{"compound": "tetragonal Hg3STe2 (100) surface", "space_group": "#119", "system": "4.5 Å thick film", "method": "PBEsol", "electron affinity [eV]": 4.17}
{"compound": "tetragonal MgGa2Al2", "space_group": "#139", "system": "neutral Mg_Al center, 45 atoms per supercell", "method": "r²SCAN", "mean outward shift of the defect site's first shell of neighbours [Å]": 0.036, "largest shift of a host atom [Å]": 0.073}
{"compound": "tetragonal Co2TlSe2", "space_group": "#139", "method": "r²SCAN", "remark": "doubtful: it relaxed to a cell whose proportions differ from the given one's by over 8%", "density of states within about 0.2 eV of the Fermi level [states/eV per atom]": 0.516, "spin polarisation near the Fermi level [%]": -41.12, "largest spin moment on one atom [μB]": 2.152, "observed": "ordered moment 0.46 μB (for Co, incommensurate helical structure, moments in ab-plane, neutron diffraction)"}
{"compound": "TiMo2Si2C5", "space_group": "R3m", "system": "neutral Mo vacancy (site 2 of 2), 40-atom cell", "method": "rev-vdW-DF2", "density of states within about 0.4 eV of the Fermi level [states/eV per atom]": 0.338}
{"compound": "monoclinic TiV13Co2", "space_group": "#8", "system": "near configuration", "method": "r²SCAN", "remark": "doubtful: the cells may differ in a second way, such as a distortion that only some of them made, so their differences needn't come from the stated change", "interaction energy of the pair (negative for attraction) [eV]": -0.400}
{"compound": "cristobalite-type germanium dioxide", "space_group": "#92", "system": "neutral V_Ge center, 24 atoms per supercell", "method": "PBEsol", "net spin moment of the cell [μB]": 4, "largest spin moment on one atom [μB]": 0.810}
{"compound": "hexagonal La5Pb3Sb", "space_group": "#193", "system": "neutral V_Pb center, 36 atoms per supercell", "method": "HSE06", "density of states within about 0.4 eV of the Fermi level [states/eV per atom]": 0.637}
{"compound": "tetragonal RuRh2Pt", "space_group": "#119", "system": "neutral Rh_Ru center, 32-atom supercell, elemental reference states", "method": "PET-MAD-S 1.6 (machine-learned potential)", "formation energy [eV]": -0.30}
{"compound": "Zr4NbC4", "system": "(001) slab, thickness: approx. 9 Å, indexing: ordered cell, substitution: Si for outermost C", "method": "PBEsol", "work function [eV]": 4.52}
{"compound": "cubic K2NaCrH6 (110) surface", "space_group": "#225", "system": "5.7 Å thick film", "method": "r²SCAN", "ionization energy [eV]": 4.40}
{"compound": "hexagonal Y3NiIn5 (10-10) surface", "space_group": "#189", "system": "6.4 Å thick film", "method": "HSEsol", "work function [eV]": 3.82}
{"compound": "triclinic Sc5Co", "space_group": "#2", "method": "r²SCAN", "density of states within about 0.4 eV of the Fermi level [states/eV per atom]": 1.154}